Computed values

According to rev-vdW-DF2, solid Al2(C7H17N2O)2(Me)4 (C7H17N2O has SMILES CN(C)CC([O-])CN(C)C) (molecular crystal, space group P-1, Z = 1 per primitive cell, hypothetical packing taken from the In analogue, ordered model of a disordered crystal) (remark: this method missed its lab check on differences between like compounds; melting and decomposition are ignored; this method overstates metal-organics' vapor pressures, on average over tenfold; this functional's sublimation energies depend on the pseudopotentials) has a base-10 logarithm of the vapor pressure in Pa at 25 °C of -3.9, a base-10 logarithm of the vapor pressure in Pa at 75 °C of -0.6, a base-10 logarithm of the vapor pressure in Pa at 125 °C of 1.8, a base-10 logarithm of the vapor pressure in Pa at 175 °C of 3.7 and a temperature for a sublimation pressure of 1 Torr of 406 K.

According to PBE0-D4//rev-vdW-DF2, solid Sc(C5HMe4)3 (C5HMe4 has SMILES Cc1c(C)c(C)[cH-]c1C) (molecular crystal, space group R-3, 2 formula units per primitive cell, hypothetical packing copied from the Lu analogue) (remark: the same calculation in rev-vdW-DF2 missed its lab check on differences between like compounds; melting and decomposition are ignored; this method overstates metal-organics' vapor pressures, on average over tenfold) has a base-10 logarithm of the vapor pressure in Pa at 25 °C of -2.8, a base-10 logarithm of the vapor pressure in Pa at 175 °C of 3.9, a base-10 logarithm of the vapor pressure in Pa at 225 °C of 5.3, a base-10 logarithm of the vapor pressure in Pa at 275 °C of 6.3 and a temperature for a sublimation pressure of 1 Torr of 394 K.

At the r²SCAN+rVV10//rev-vdW-DF2 level, solid Al2(C4H11OSi)2(CH2SiMe3)4 (C4H11OSi has SMILES C[Si](C)(C)C[O-], CH2SiMe3 has SMILES C[Si](C)(C)[CH2-]) (molecular solid in P-1, primitive cell of 2 formula units, assumed to pack like the corresponding gallium compound) (remark: the same calculation in rev-vdW-DF2 missed its lab check on differences between like compounds; melting and decomposition are ignored) shows a base-10 logarithm of the vapor pressure in Pa at 25 °C of -7.4, a base-10 logarithm of the vapor pressure in Pa at 150 °C of 0.8, a base-10 logarithm of the vapor pressure in Pa at 200 °C of 2.8, a base-10 logarithm of the vapor pressure in Pa at 250 °C of 4.5 and a temperature for a sublimation pressure of 1 Torr of 455 K.

According to rev-vdW-DF2, solid Fe(C9H14P)(C5H5) (C9H14P has SMILES CC(C)(C)[PH+]=C1C=CC=C1) (molecular crystal, space group P212121, 4 formula units per primitive cell) (remark: this method missed its lab check on differences between like compounds; melting and decomposition are ignored; this method overstates metal-organics' vapor pressures, on average over tenfold; this functional's sublimation energies depend on the pseudopotentials) has a base-10 logarithm of the vapor pressure in Pa at 25 °C of -1.2, a base-10 logarithm of the vapor pressure in Pa at 50 °C of 0.2, a base-10 logarithm of the vapor pressure in Pa at 100 °C of 2.4, a base-10 logarithm of the vapor pressure in Pa at 150 °C of 4.1 and a temperature for a sublimation pressure of 1 Torr of 366 K.

According to rev-vdW-DF2, solid Zn2(S2CNEt2)2(Et)2 (molecular crystal, space group P21/c, 2 formula units per primitive cell) (remark: this method missed its lab check on differences between like compounds; melting and decomposition are ignored; this method overstates metal-organics' vapor pressures, on average over tenfold; this functional's sublimation energies depend on the pseudopotentials) has a base-10 logarithm of the vapor pressure in Pa at 100 °C of 0.5.

According to r²SCAN+rVV10//rev-vdW-DF2, Os3(CO)10ClH(s) (2 formula units per primitive cell of the P-1 molecular crystal) (remark: the same calculation in rev-vdW-DF2 missed its lab check on differences between like compounds; melting and decomposition are ignored) has a base-10 logarithm of the vapor pressure in Pa at 0 °C of -3.9, a base-10 logarithm of the vapor pressure in Pa at 25 °C of -2.1, a base-10 logarithm of the vapor pressure in Pa at 50 °C of -0.5, a base-10 logarithm of the vapor pressure in Pa at 100 °C of 2.0 and a temperature for a sublimation pressure of 1 Torr of 377 K.

At the PBE0-D4//rev-vdW-DF2 level, solid Ag2(thd)2(PEt3)2 (2 formula units per primitive cell of the P-1 molecular crystal) (remark: the same calculation in rev-vdW-DF2 missed its lab check on differences between like compounds; melting and decomposition are ignored; this method overstates metal-organics' vapor pressures, on average over tenfold; a very soft mode may overstate the entropy and pressure) shows a base-10 logarithm of the vapor pressure in Pa at 25 °C of -3.8, a base-10 logarithm of the vapor pressure in Pa at 125 °C of 1.9, a base-10 logarithm of the vapor pressure in Pa at 175 °C of 3.8, a base-10 logarithm of the vapor pressure in Pa at 225 °C of 5.3 and a temperature for a sublimation pressure of 1 Torr of 402 K.

At the r²SCAN+rVV10//rev-vdW-DF2 level, solid C3H9B3Cl9N3Si3 (SMILES Cl[Si](Cl)(Cl)CB1NB(C[Si](Cl)(Cl)Cl)NB(C[Si](Cl)(Cl)Cl)N1) (2 formula units per primitive cell of the R3c molecular crystal) (remark: the same calculation in rev-vdW-DF2 missed its lab check on differences between like compounds; melting and decomposition are ignored) shows a base-10 logarithm of the vapor pressure in Pa at 25 °C of -7.7, a base-10 logarithm of the vapor pressure in Pa at 150 °C of 0.0, a base-10 logarithm of the vapor pressure in Pa at 200 °C of 1.9, a base-10 logarithm of the vapor pressure in Pa at 250 °C of 3.5 and a temperature for a sublimation pressure of 1 Torr of 479 K.

At the rev-vdW-DF2 level, solid Hf2(thd)2(OiPr)6 (molecular crystal, P-1, 1 formula unit per primitive cell, disordered crystal approximated by an ordered cell) (remark: this method missed its lab check on differences between like compounds; melting and decomposition are ignored; this method overstates metal-organics' vapor pressures, on average over tenfold; a very soft mode may overstate the entropy and pressure; this functional's sublimation energies depend on the pseudopotentials) shows a base-10 logarithm of the vapor pressure in Pa at 25 °C of -12.8, a base-10 logarithm of the vapor pressure in Pa at 200 °C of 0.0, a base-10 logarithm of the vapor pressure in Pa at 250 °C of 2.1, a base-10 logarithm of the vapor pressure in Pa at 300 °C of 3.8 and a temperature for a sublimation pressure of 1 Torr of 524 K.

At the r²SCAN-D4//rev-vdW-DF2 level, solid Fe(C14H8F6) (C14H8F6 has SMILES FC1(F)C(F)(F)C(F)([c-]2cccc2)C1(F)[c-]1cccc1) (4 formula units per primitive cell of the P21/c molecular crystal) (remark: the same calculation in rev-vdW-DF2 missed its lab check on differences between like compounds; melting and decomposition are ignored; this method overstates metal-organics' vapor pressures, on average over tenfold) shows a base-10 logarithm of the vapor pressure in Pa at 25 °C of 0.0, a base-10 logarithm of the vapor pressure in Pa at 50 °C of 1.3, a base-10 logarithm of the vapor pressure in Pa at 100 °C of 3.2, a base-10 logarithm of the vapor pressure in Pa at 150 °C of 4.7 and a temperature for a sublimation pressure of 1 Torr of 344 K.

According to r²SCAN-D4//rev-vdW-DF2, bulk crystalline Pb(C4H10NS)2, C4H10NS written in SMILES as CN(C)CC[S-] (molecular crystal, space group P212121, 4 formula units per primitive cell, an ordered model of a disordered crystal) (remark: the same calculation in rev-vdW-DF2 missed its lab check on differences between like compounds; melting and decomposition are ignored; this method overstates metal-organics' vapor pressures, on average over tenfold) has a base-10 logarithm of the vapor pressure in Pa at 25 °C of -3.8, a base-10 logarithm of the vapor pressure in Pa at 125 °C of 1.2, a base-10 logarithm of the vapor pressure in Pa at 175 °C of 2.9, a base-10 logarithm of the vapor pressure in Pa at 225 °C of 4.2 and a temperature for a sublimation pressure of 1 Torr of 423 K.

According to rev-vdW-DF2, bulk crystalline Ni(C6H14NO)2, C6H14NO written in SMILES as CN(C)C(C)(C)C[O-] (molecular crystal, space group 61 (Pbca), unit cell of 4 formula units) (remark: this method missed its lab check on differences between like compounds; melting and decomposition are ignored; this method overstates metal-organics' vapor pressures, on average over tenfold; this functional's sublimation energies depend on the pseudopotentials) has a base-10 logarithm of the vapor pressure in Pa at 125 °C of 0.4.

According to rev-vdW-DF2, solid Pb2(hmds)2(OiPr)2 (molecular crystal in the P-1 structure, primitive cell of 1 formula unit) (remark: this method missed its lab check on differences between like compounds; melting and decomposition are ignored; this method overstates metal-organics' vapor pressures, on average over tenfold; this functional's sublimation energies depend on the pseudopotentials) has a base-10 logarithm of the vapor pressure in Pa at 25 °C of -7.4, a base-10 logarithm of the vapor pressure in Pa at 150 °C of 0.2, a base-10 logarithm of the vapor pressure in Pa at 200 °C of 2.1, a base-10 logarithm of the vapor pressure in Pa at 250 °C of 3.6 and a temperature for a sublimation pressure of 1 Torr of 474 K.

According to r²SCAN-D4//rev-vdW-DF2, solid Cr(C5H5)(allyl)(CO)2 (type: molecular crystal, space group: P21/c, Z (primitive): 8, model: ordered (actual crystal disordered)) (remark: the same calculation in rev-vdW-DF2 missed its lab check on differences between like compounds; melting and decomposition are ignored; this method overstates metal-organics' vapor pressures, on average over tenfold) has a base-10 logarithm of the vapor pressure in Pa at 25 °C of 1.2, a base-10 logarithm of the vapor pressure in Pa at 75 °C of 3.2, a base-10 logarithm of the vapor pressure in Pa at 125 °C of 4.7 and a temperature for a sublimation pressure of 1 Torr of 320 K.

At the r²SCAN-D4//rev-vdW-DF2 level, solid-phase Sc(acac)3 (acac = acetylacetonate) (molecular crystal, space group Pbca, 8 formula units per primitive cell, hypothetical packing copied from the V analogue) (remark: the same calculation in rev-vdW-DF2 missed its lab check on differences between like compounds; melting and decomposition are ignored; this method overstates metal-organics' vapor pressures, on average over tenfold) shows a base-10 logarithm of the vapor pressure in Pa at 25 °C of -2.9, a base-10 logarithm of the vapor pressure in Pa at 75 °C of 0.3, a base-10 logarithm of the vapor pressure in Pa at 125 °C of 2.7 and a base-10 logarithm of the vapor pressure in Pa at 175 °C of 4.6.